First-principles data

[r2SCAN+SOC] In4N2PAs [P3m1], Si-for-P substitution, sublattice concentration 1/4 (remark: doubtful: it includes the strain energy of another functional's geometry): substitution energy E_sub = 1.7 eV
[PET-OMat-S (machine-learned potential)] CoNiB [Fdd2], Fe-for-Co substitution, sublattice concentration 1/8: substitution energy E_sub = 0.3 eV
[OFR2] cotunnite HfO2 [Pnma], Mg-for-Hf substitution, sublattice concentration 1/8 (remark: doubtful: it includes the strain energy of another functional's geometry): substitution energy E_sub = 7.3 eV
[DFT (r2SCAN)] In2GaAs3 [Pm], C substituting for As (site 3 of 6), 1 in 12: substitution energy E_sub = 3.2 eV
[hybrid DFT (HSE06)] Ti2NbIn [Fm-3m], Pb-for-In substitution, sublattice concentration 1/8: substitution energy E_sub = 0.2 eV
[MACE-MPA-0 (machine-learned potential)] Ti6Ir7Al16 [Fm-3m], Ni-for-Al substitution (13-fold site), sublattice concentration 1/16: substitution energy E_sub = 1.0 eV
[DFT (PBEsol)] In2Ga3P2Sb3 [Cm], Cd substituting for In (next to 2 P and 2 Sb), 1 in 6 (remark: doubtful): substitution energy E_sub = 0.2 eV
[MACE-MPA-0 (machine-learned potential)] ZrFe3B2 [P6/mmm], Ga-for-B substitution, sublattice concentration 1/12: substitution energy E_sub = 1.6 eV